When MgCu2-type ScFe2 (element: Fe, temperature: 1200, vacancies: 2) is calculated with PET-OMat, by classical dynamics, the log₁₀ D_tr of Fe (or upper bound) at 1200 K for a vacancy fraction of 2% on its sublattice (universal-potential MD) is -8.26 cm²/s and the Arrhenius activation energy of iron diffusivity with 2% of iron sites unoccupied from MD simulations using a foundation potential is 0.81 eV.